Calculated properties

Pca2_1 HfO$_{2}$ (101) slab in vacuum (8 cation layers), polar axis along c, 3 H$_{2}$O adsorbed on each surface per 36 Å² cell | r2SCAN+rVV10 (remark: not checked against measurements; it may have no barrier to the lower form; only metastable) | average Bader charge on the cations of cation plane 1, counting from the surface with positive polarization charge 2.64 e | average Bader charge on the cations of cation plane 2, counting from the surface with positive polarization charge 2.65 e | average Bader charge on the cations of cation plane 3, counting from the surface with positive polarization charge 2.66 e | average Bader charge on the cations of cation plane 4, counting from the surface with positive polarization charge 2.66 e | average Bader charge on the cations of cation plane 5, counting from the surface with positive polarization charge 2.67 e | average Bader charge on the cations of cation plane 6, counting from the surface with positive polarization charge 2.66 e
Pca2_1 Hf$_{0.5}$Zr$_{0.5}$O$_{2}$ (101) slab in vacuum (6 cation layers), c-axis polarization, alternating hafnium and zirconium planes, uptake of 1 OH⁻ per 37 Å² on the positive face and as many H⁺ on the negative face | r2SCAN+rVV10 (remark: not checked against measurements) | average Bader charge on the cations of cation plane 1, counting from the surface with positive polarization charge 2.61 e | average Bader charge on the cations of cation plane 2, counting from the surface with positive polarization charge 2.65 e | average Bader charge on the cations of cation plane 3, counting from the surface with positive polarization charge 2.68 e | average Bader charge on the cations of cation plane 4, counting from the surface with positive polarization charge 2.67 e | average Bader charge on the cations of cation plane 5, counting from the surface with positive polarization charge 2.67 e | average Bader charge on the cations of cation plane 6, counting from the surface with positive polarization charge 2.60 e
Pca2_1 ZrO$_{2}$ (011) slab in vacuum (8 cation layers), biaxially strained by +3%, positive and negative faces capped with OH⁻ and H⁺ respectively, 1 of each per 40 Å² cell, polar axis [001] | r2SCAN+rVV10 (remark: not checked against measurements) | average Bader charge on the cations of cation plane 1, counting from the surface with positive polarization charge 2.63 e | average Bader charge on the cations of cation plane 2, counting from the surface with positive polarization charge 2.66 e | average Bader charge on the cations of cation plane 3, counting from the surface with positive polarization charge 2.67 e | average Bader charge on the cations of cation plane 4, counting from the surface with positive polarization charge 2.67 e | average Bader charge on the cations of cation plane 5, counting from the surface with positive polarization charge 2.68 e | average Bader charge on the cations of cation plane 6, counting from the surface with positive polarization charge 2.67 e